{"formula": "La17GdCu6O36", "sg": "C2/m, monoclinic", "xc": "r2SCAN+U", "volume [Å³ per atom]": 14.8}
{"formula": "LiCu", "sg": "Pm-3m, cubic", "xc": "DFT (r2SCAN)", "volume [Å³ per atom]": 12.4}
{"formula": "NaRhS2", "sg": "P-3m1, trigonal", "xc": "DFT (r2SCAN)", "volume [Å³ per atom]": 17.8}
{"formula": "K2MgSnO4", "sg": "P2/c, monoclinic", "xc": "hybrid DFT (HSE06)", "volume [Å³ per atom]": 13.4}